According to r2SCAN, La2Co2Sn2C in C2/m has a La 5d contribution to N(EF) in states per eV per La atom of 0.53, a La 4f contribution to N(EF) in states per eV per La atom of 0.074, a Co 3d contribution to N(EF) in states per eV per Co atom of 0.82, a Sn 5s contribution to N(EF) in states per eV per Sn atom of 0.019, a Sn 5p contribution to N(EF) in states per eV per Sn atom of 0.34 and a C 2p contribution to N(EF) in states per eV per C atom of 0.21.
According to r2SCAN+U+rVV10, FeI₂Br in Imm2, #44 has an effective mass of electrons along the crystallographic a axis of 0.95 m0, an electron effective mass along the c axis of 1.1 m0 and a b-axis electron effective mass of 7.7 m0.
At the r2SCAN+rVV10 level, Tl₆TaCl₁₂ in R-3, #148 shows a Tl 6s orbital occupancy per atom of 1.9, a normalized first moment of the occupied Tl 6s projected density of states about EF of -3.18 eV, a Tl 6p orbital occupancy per atom of 0.8, a Ta 5d orbital occupancy per atom of 3.3, a Cl 3p orbital occupancy per atom of 5.3 and a normalized first moment of the occupied Cl 3p projected density of states about EF of -2.46 eV.
At the r2SCAN level, Mn₃InSb₅ in P6/mmm, #191 shows a maximum sphere-projected spin moment of 3.18 Bohr magnetons.